| crystal | symmetry | system | functional | result |
|---|---|---|---|---|
| NbPd₉Ag₂ | P4/mmm, No. 123 | neutral Pd antisite on the Ag site, relative to the pure elements, supercell of 24 atoms | r2SCAN+D3(BJ) | defect formation energy -0.01 eV |
| ScZn₂BiO₆ | R3, No. 146 | substitutional Au impurity at the Zn site (site 2 of 2), substituted fraction x = 1/8 | hybrid DFT (HSE06) | calculated gap between filled and empty levels 1.432 eV; net spin moment of the cell 1 μB; largest spin moment on one atom 0.567 μB |
| Ag2Al | C2/c | (100) surface, 14.2 Å film | DFT (r2SCAN) | work function 4.19 eV |
| La₆NbO₁₂(101̄1) surface | R3̄, No. 148 | 13.2 Å thin film | r2SCAN+D3(BJ)-ATM | surface energy 1.15 J/m2 |
| HfNiGe₂(100) surface | P4/nmm, No. 129 | 5.7 Å thin film | MACE-MPA-0 (machine-learned potential) | surface energy 1.64 J/m2 |
| Ca2MgRh3 | P63/mmc | (10-10) surface, 14.2 Å film | DFT (PBEsol) | density of states within about 0.2 eV of the Fermi level 0.950 states/eV per atom |
| Cs2MnCl4Br2 | I4/mmm | - | hybrid DFT (HSE06) | largest spin moment on one atom 3.327 μB |
| CaCo2SiGe | I4mm | - | DFT (r2SCAN) | lattice constant a 3.898 Å; lattice constant c 10.09 Å |